| Crystal | Case | Method | Remark | Result |
|---|---|---|---|---|
| non-crystalline In–Ga–Zn oxide with [In]:[Ga]:[Zn] = 3:1:1 | O atom (bonded to 2 In and 1 Ga at 1.91 to 2.15 Å), pristine, quenched model 5 | HSE06 on r2SCAN geometries | such values missed their lab check; a learned potential made the glass | quadrupole coupling C_Q of ¹⁷O 5.77 MHz |
| amorphous indium gallium oxide with an atomic In:Ga ratio of 1:5 | O atom (bonded to 1 In and 2 Ga; 3.31 Å from the defect) at an O vacancy with one H 3.2 Å away (charge -1; as H on metal; the missing O was bonded to 3 Ga; the metals nearest to the vacant site are Ga at 1.6 Å, In at 1.8 Å, Ga at 2.1 Å, Ga at 3.1 Å and Ga at 3.4 Å) | LAK on r2SCAN geometries | such values missed their lab check; a learned potential made the glass; metals trap two of the electrons, and in HSE06 such forms are almost never as stable as charge +1 | quadrupole coupling C_Q of ¹⁷O 4.63 MHz |
| amorphous indium zinc oxide with an atomic In:Zn ratio of 1:3 | O atom (bonded to 3 In; 3.33 Å from the defect) at an O vacancy holding two H (charge 0; as two H on metals; the missing O was bonded to 3 In and 1 Zn; nearest metals In at 1.7 Å, Zn at 2.3 Å, In at 2.4 Å, In at 2.7 Å and In at 3.6 Å) | LAK on r2SCAN geometries | such values missed their lab check; a learned potential made the glass | quadrupole coupling C_Q of ¹⁷O 4.38 MHz |
| amorphous indium zinc oxide with an atomic In:Zn ratio of 5:1 | O atom (bonded to 4 In; 2.99 Å from the defect) at an O vacancy with one H 2.3 Å away (charge -1; as H on metal; the missing O was bonded to 1 In and 2 Zn; the metals nearest to the vacant site are Zn at 1.5 Å, Zn at 1.6 Å, In at 1.8 Å, In at 3.0 Å and In at 3.7 Å) | HSE06 on r2SCAN geometries | such values missed their lab check; a learned potential made the glass; it may ionize in a larger cell; metals trap two of the electrons, and in HSE06 such forms are almost never as stable as charge +1 | quadrupole coupling C_Q of ¹⁷O -1.22 MHz |
| amorphous Ga2O3 | O atom (bonded to 3 Ga; 2.49 Å from the defect) at an O vacancy (charge +2; the missing O was bonded to 3 Ga; nearest metals Ga at 1.9 Å, Ga at 2.4 Å, Ga at 2.7 Å, Ga at 3.0 Å and Ga at 3.2 Å) | HSE06 on r2SCAN geometries | such values missed their lab check; a learned potential made the glass | quadrupole coupling C_Q of ¹⁷O 6.98 MHz |
| amorphous In-Zn oxide (In:Zn = 1:1) | O atom (bonded to 3 In and 1 Zn; 3.74 Å from the defect) at interstitial H (charge +1; as a hydroxyl; nearest metals Zn at 2.2 Å, In at 2.6 Å, In at 2.7 Å, In at 2.7 Å and In at 2.9 Å) | HSE06 on r2SCAN geometries | such values missed their lab check; a learned potential made the glass | quadrupole coupling C_Q of ¹⁷O -3.29 MHz |
| amorphous Ga-Zn oxide (Ga:Zn = 1:5) | O atom (of a hydroxyl; neighbours Zn at 1.99 Å (which has 4 O), Zn at 2.03 Å (4 O), Zn at 2.31 Å (5 O); H at 0.966 Å; 0.97 Å from the defect) at an O vacancy holding two H (charge +2; as one H on metal and a hydroxyl; the missing O was bonded to 4 Zn; nearest metals Zn at 1.9 Å, Zn at 1.9 Å, Zn at 2.3 Å, Zn at 2.9 Å and Zn at 3.1 Å) | LAK on r2SCAN geometries | such values missed their lab check; a learned potential made the glass | quadrupole coupling C_Q of ¹⁷O -7.31 MHz; field-gradient asymmetry η 0.63 |
| amorphous indium zinc oxide with an atomic In:Zn ratio of 2:1 | O atom (bonded to 4 Zn; 3.34 Å from the defect) at an O vacancy (charge +2; the missing O was bonded to 3 In and 1 Zn; nearest metals Zn at 2.1 Å, In at 2.4 Å, In at 2.5 Å, In at 3.0 Å and Zn at 3.7 Å) | DFT-r2SCAN | such values missed their lab check; a learned potential made the glass; includes a lasting rearrangement of the glass | quadrupole coupling C_Q of ¹⁷O 1.72 MHz; field-gradient asymmetry η 0.77 |
| amorphous indium gallium oxide with an atomic In:Ga ratio of 1:2 | O atom (bonded to 1 In and 2 Ga at 1.86 to 2.10 Å), pristine, quenched model 7 | DFT-r2SCAN | such values missed their lab check; a learned potential made the glass | quadrupole coupling C_Q of ¹⁷O 4.61 MHz; field-gradient asymmetry η 0.24 |
| non-crystalline In–Ga–Zn oxide with [In]:[Ga]:[Zn] = 1:1:2 | O atom (bonded to 2 In and 1 Ga; 3.50 Å from the defect) at an O vacancy holding one H (charge +1; as H on metal; the missing O was bonded to 1 In, 1 Ga and 2 Zn; nearest metals Ga at 1.8 Å, Zn at 2.2 Å, In at 2.5 Å, Zn at 2.9 Å and Ga at 3.2 Å) | LAK on r2SCAN geometries | such values missed their lab check; a learned potential made the glass | quadrupole coupling C_Q of ¹⁷O 3.34 MHz |
| amorphous gallium zinc oxide with an atomic Ga:Zn ratio of 5:1 | O atom (bonded to 3 Ga at 1.86 to 1.91 Å) (the lower in coupling of 2 such), pristine, quenched model 3 | HSE06 on r2SCAN geometries | such values missed their lab check; a learned potential made the glass | quadrupole coupling C_Q of ¹⁷O 5.96 MHz |
| non-crystalline In–Ga–Zn oxide with [In]:[Ga]:[Zn] = 5:1:6 | O atom (bonded to 2 In and 3 Zn; 3.85 Å from the defect) at interstitial H (charge +1; as a hydroxyl; nearest metals Ga at 2.6 Å, In at 2.7 Å, In at 2.8 Å, In at 2.9 Å and Zn at 3.3 Å) | LAK on r2SCAN geometries | such values missed their lab check; a learned potential made the glass | quadrupole coupling C_Q of ¹⁷O 2.63 MHz |
| amorphous indium zinc oxide with an atomic In:Zn ratio of 1:2 | O atom (bonded to 2 In and 2 Zn at 1.92 to 2.26 Å), pristine, quenched model 6 | HSE06 on r2SCAN geometries | such values missed their lab check; a learned potential made the glass | quadrupole coupling C_Q of ¹⁷O 2.43 MHz |
| amorphous gallium zinc oxide with an atomic Ga:Zn ratio of 2:1 | O atom (bonded to 1 Ga and 2 Zn at 1.80 to 1.93 Å), pristine, quenched model 8 | DFT-r2SCAN | such values missed their lab check; a learned potential made the glass; the sign means little, as η is near 1 | quadrupole coupling C_Q of ¹⁷O -3.84 MHz; field-gradient asymmetry η 0.95 |
| non-crystalline In–Ga–Zn oxide with [In]:[Ga]:[Zn] = 1:2:1 | O atom (bonded to 3 In and 1 Zn; 2.81 Å from the defect) at an O vacancy holding two H (charge 0; as two H on metals; the missing O was bonded to 2 Ga and 1 Zn; nearest metals Zn at 1.7 Å, Ga at 1.9 Å, Ga at 2.1 Å, Ga at 3.1 Å and Zn at 3.3 Å) | HSE06 on r2SCAN geometries | such values missed their lab check; a learned potential made the glass | quadrupole coupling C_Q of ¹⁷O 2.58 MHz |
| amorphous In-Ga-Zn oxide (In:Ga:Zn = 1:4:1) | O atom (bonded to 1 Ga and 3 Zn; 2.13 Å from the defect) at interstitial H (charge +1; as a hydroxyl; nearest metals Zn at 2.4 Å, Ga at 2.5 Å, Ga at 2.5 Å, In at 2.7 Å and In at 2.8 Å) | HSE06 on r2SCAN geometries | such values missed their lab check; a learned potential made the glass; the sign means little, as η is near 1 | quadrupole coupling C_Q of ¹⁷O 2.67 MHz |
| amorphous indium gallium oxide with an atomic In:Ga ratio of 3:1 | O atom (bonded to 3 In and 1 Ga; 3.03 Å from the defect) at an O vacancy (charge 0; the missing O was bonded to 4 In; nearest metals In at 1.5 Å, In at 2.2 Å, In at 2.2 Å, In at 2.5 Å and In at 3.7 Å) | LAK on r2SCAN geometries | such values missed their lab check; a learned potential made the glass | quadrupole coupling C_Q of ¹⁷O -2.89 MHz |
| non-crystalline In–Ga–Zn oxide with [In]:[Ga]:[Zn] = 10:1:1 | O atom (bonded to 4 In; 2.72 Å from the defect) at an O vacancy (charge +2; the missing O was bonded to 4 In; nearest metals In at 2.1 Å, In at 2.4 Å, In at 2.4 Å, In at 2.7 Å and In at 3.6 Å) | DFT-r2SCAN | such values missed their lab check; a learned potential made the glass; the sign means little, as η is near 1 | quadrupole coupling C_Q of ¹⁷O 2.30 MHz; field-gradient asymmetry η 0.97 |
| amorphous indium gallium oxide with an atomic In:Ga ratio of 1:1 | O atom (bonded to 2 In and 1 Ga; 3.05 Å from the defect) at an O vacancy (charge 0; the missing O was bonded to 1 In and 2 Ga; nearest metals Ga at 1.4 Å, In at 1.9 Å, Ga at 2.2 Å, In at 3.6 Å and Ga at 3.7 Å) | DFT-r2SCAN | such values missed their lab check; a learned potential made the glass | quadrupole coupling C_Q of ¹⁷O 2.12 MHz; field-gradient asymmetry η 0.82 |
| amorphous gallium zinc oxide with an atomic Ga:Zn ratio of 1:1 | O atom (bonded to 3 Ga and 1 Zn; 3.49 Å from the defect) at an O vacancy holding one H (charge +1; as H on metal; the missing O was bonded to 1 Ga and 3 Zn; nearest metals Zn at 1.9 Å, Zn at 1.9 Å, Ga at 2.0 Å, Zn at 2.4 Å and Zn at 3.7 Å) | HSE06 on r2SCAN geometries | such values missed their lab check; a learned potential made the glass; the sign means little, as η is near 1 | quadrupole coupling C_Q of ¹⁷O -2.74 MHz |
| non-crystalline In–Ga–Zn oxide with [In]:[Ga]:[Zn] = 2:3:1 | O atom (bonded to 1 In and 3 Ga; 3.85 Å from the defect) at interstitial H (charge -1; as a hydroxyl; nearest metals Zn at 2.3 Å, Ga at 2.5 Å, In at 2.7 Å, In at 3.0 Å and Ga at 3.1 Å) | LAK on r2SCAN geometries | such values missed their lab check; a learned potential made the glass; it may ionize in a larger cell; metals trap two of the electrons, and in HSE06 such forms are almost never as stable as charge +1; includes a lasting rearrangement of the glass | quadrupole coupling C_Q of ¹⁷O 3.81 MHz |
| non-crystalline In–Ga–Zn oxide with [In]:[Ga]:[Zn] = 4:2:3 | O atom (bonded to 2 In and 2 Zn; 2.78 Å from the defect) at an O vacancy holding one H (charge -1; as H on metal; the missing O was bonded to 1 In, 1 Ga and 2 Zn; nearest metals Zn at 1.6 Å, Ga at 1.7 Å, Zn at 2.0 Å, In at 2.6 Å and Zn at 3.2 Å) | LAK on r2SCAN geometries | such values missed their lab check; a learned potential made the glass; it may ionize in a larger cell; metals trap two of the electrons, and in HSE06 such forms are almost never as stable as charge +1 | quadrupole coupling C_Q of ¹⁷O -3.18 MHz |
| amorphous gallium zinc oxide with an atomic Ga:Zn ratio of 1:2 | O atom (bonded to 1 Ga and 3 Zn; 3.02 Å from the defect) at an O vacancy holding one H (charge +1; as H on metal; the missing O was bonded to 1 Ga and 2 Zn; nearest metals Ga at 1.8 Å, Zn at 1.9 Å, Zn at 2.6 Å, Zn at 3.4 Å and Ga at 3.4 Å) | LAK on r2SCAN geometries | such values missed their lab check; a learned potential made the glass; the sign means little, as η is near 1 | quadrupole coupling C_Q of ¹⁷O 2.29 MHz |
| non-crystalline In–Ga–Zn oxide with [In]:[Ga]:[Zn] = 5:1:3 | O atom (bonded to 3 In and 1 Zn; to 4 In and 1 Zn without the defect; 2.68 Å from the defect) at interstitial H (charge -1; as H on metal; nearest metals In at 1.8 Å, In at 2.0 Å, Zn at 2.5 Å, Zn at 2.7 Å and In at 2.9 Å) | HSE06 on r2SCAN geometries | such values missed their lab check; a learned potential made the glass; usually not the lowest form at this charge | quadrupole coupling C_Q of ¹⁷O 3.61 MHz |